{"compound": "one NO molecule on free-standing monolayer h-BN with a triangular nine-atom hole (six B and three N) whose 9 rim atoms each carry one H", "system": "in its physisorption well on the way in", "method": "r²SCAN+rVV10", "shortest distance from the molecule's N to the sheet's B [Å]": 3.31, "N-O bond length in the molecule [Å]": 1.159, "largest displacement of an atom of the sheet [Å]": 0.12, "net spin moment [μB]": 1}